Simulation summary

- HfSe [P63/mmc], on the lattice of TiSe: MACE-MPA-0 (machine-learned potential) (remark: without LO-TO splitting) highest phonon wavenumber at q = 0 (without LO–TO splitting) 294 cm⁻¹
- tetragonal Co5Al4Ge [P4/mmm], +0.5% uniaxial strain along [001]: MACE-MPA-0 (machine-learned potential) (remark: without LO-TO splitting) highest phonon wavenumber at q = 0 (without LO–TO splitting) 370 cm⁻¹